formula & symmetry & case & functional & remark & result \\
\hline
low quartz (silicon dioxide) & - & P–As defect pair (P_Si–As_Si), charge +1, spin 1/2, about C1 symmetry, nucleus: O with 1 Si at 1.64 Å and 1 As at 1.72 Å, 1.72 Å from the atom with the most spin & DD-PBE0 on HSE06 geometries & this charge is never the stable one & ¹⁷O isotropic hyperfine coupling constant -63.5 MHz; uniaxial hyperfine constant b of the oxygen-17 nucleus (A∥ = a + 2b) -7.17 MHz; ¹⁷O quadrupolar coupling constant CQ -8.50 MHz; spin-up minus spin-down electron count in the atom's Voronoi cell 0.039 electrons \\
baddeleyite-type hafnium dioxide & - & vacant Hf site (Va_Hf), charge +1, spin 1/2, about C1 symmetry, nucleus: O with 3 Hf at 2.10 to 2.22 Å and 1 O at 2.19 Å, with the most spin & r2SCAN on HSE06 geometries & a lower, rearranged state exists; the state is in doubt; in a test radical the isotropic part was over 25% off the all-electron value & ¹⁷O isotropic hyperfine coupling constant -75.2 MHz; uniaxial hyperfine constant b of the oxygen-17 nucleus (A∥ = a + 2b) -98.6 MHz \\
HfZrO4 & Pc & vacancy of Hf next to a vacancy of O, polar orthorhombic phase, Hf and Zr in alternate (001) planes, charge -3, spin 1/2, on the O site with 2 Hf and 1 Zr at a mean 2.11 Å, about C1 symmetry, nucleus: O with 2 Hf at 2.10 to 2.32 Å and 2 Zr at 2.14 to 2.25 Å, 2.25 Å from the atom with the most spin & r2SCAN on HSE06 geometries & in a test radical the isotropic part was over 25% off the all-electron value & ¹⁷O isotropic hyperfine coupling constant -19.5 MHz; uniaxial hyperfine constant b of the oxygen-17 nucleus (A∥ = a + 2b) -4.91 MHz \\
IGZO & P2/m & Hg replacing Ga (Hg_Ga), Ga and Zn ordered in rows, charge 0, spin 1/2, about Cs symmetry, nucleus: O with 2 Zn at 1.94 Å, 1 Ga at 2.02 Å and 1 Hg at 2.20 Å, 2.72 Å from the atom with the most spin & DD-PBE0 on HSE06 geometries & - & ¹⁷O isotropic hyperfine coupling constant -19.0 MHz; uniaxial hyperfine constant b of the oxygen-17 nucleus (A∥ = a + 2b) -22.7 MHz; ¹⁷O quadrupolar coupling constant CQ -2.98 MHz; spin-up minus spin-down electron count in the atom's Voronoi cell 0.130 electrons \\
α-aluminium oxide & R-3c & P replacing Al (P_Al), charge -1, spin 1/2, about C3 symmetry, nucleus: O with 3 Al at 1.84 to 1.94 Å and 1 P at 1.88 Å, 1.88 Å from the atom with the most spin, mean of 3 alike & DD-PBE0 on HSE06 geometries & - & ¹⁷O isotropic hyperfine coupling constant 3.42 MHz; uniaxial hyperfine constant b of the oxygen-17 nucleus (A∥ = a + 2b) -6.82 MHz; ¹⁷O quadrupolar coupling constant CQ 1.93 MHz; spin-up minus spin-down electron count in the atom's Voronoi cell 0.038 electrons \\
bixbyite indium sesquioxide & - & Ni replacing In (Ni_In), charge 0, spin 1/2, on the In site with 6 O at a mean 2.18 Å, about Ci symmetry, nucleus: O with 1 Ni at 1.96 Å and 3 In at 2.19 to 2.25 Å, 1.96 Å from the atom with the most spin, mean of 2 alike & HSE06 & - & ¹⁷O isotropic hyperfine coupling constant -9.22 MHz; uniaxial hyperfine constant b of the oxygen-17 nucleus (A∥ = a + 2b) 4.94 MHz; ¹⁷O quadrupolar coupling constant CQ -4.61 MHz; electric field gradient asymmetry parameter 0.37; spin-up minus spin-down electron count in the atom's Voronoi cell -0.039 electrons; site-projected net spin of s character (PAW sphere) 0.001 electrons \\
rutile titania & - & Al replacing Ti (Al_Ti), charge +1, spin 1, about Cs symmetry, nucleus: O with 2 Ti at 1.87 to 2.06 Å and 1 Al at 1.92 Å, 2.66 Å from the atom with the most spin & r2SCAN on HSE06 geometries & in a test radical the isotropic part was over 25% off the all-electron value & ¹⁷O isotropic hyperfine coupling constant -8.24 MHz; uniaxial hyperfine constant b of the oxygen-17 nucleus (A∥ = a + 2b) 3.30 MHz \\
monoclinic gallia & - & native O interstitial (O_i), charge +1, spin 1/2, about C1 symmetry, nucleus: O with 3 Ga at 1.84 to 1.94 Å, 2.54 Å from the atom with the most spin & r2SCAN on HSE06 geometries & in a test radical the isotropic part was over 25% off the all-electron value & ¹⁷O isotropic hyperfine coupling constant -12.0 MHz; uniaxial hyperfine constant b of the oxygen-17 nucleus (A∥ = a + 2b) -7.80 MHz \\
hexagonal lanthanum(III) oxide & - & Al replacing La (Al_La), charge +1, spin 1/2, about Cs symmetry, nucleus: O with 1 Al at 1.80 Å and 3 La at 2.53 to 2.72 Å, 3.01 Å from the atom with the most spin, mean of 2 alike & HSE06 & - & ¹⁷O isotropic hyperfine coupling constant -4.21 MHz; uniaxial hyperfine constant b of the oxygen-17 nucleus (A∥ = a + 2b) -5.90 MHz; ¹⁷O quadrupolar coupling constant CQ -1.43 MHz; electric field gradient asymmetry parameter 0.81; spin-up minus spin-down electron count in the atom's Voronoi cell 0.032 electrons; site-projected net spin of s character (PAW sphere) 0.001 electrons \\
monoclinic zirconium oxide & - & N interstitial defect (N_i), charge 0, spin 1/2, about C1 symmetry, nucleus: O with 1 N at 1.38 Å and 3 Zr at 2.18 to 2.35 Å, 1.38 Å from the atom with the most spin & PBEsol on HSE06 geometries & this charge is never the stable one & ¹⁷O isotropic hyperfine coupling constant -9.43 MHz; uniaxial hyperfine constant b of the oxygen-17 nucleus (A∥ = a + 2b) -37.3 MHz; ¹⁷O quadrupolar coupling constant CQ -8.67 MHz; spin-up minus spin-down electron count in the atom's Voronoi cell 0.211 electrons \\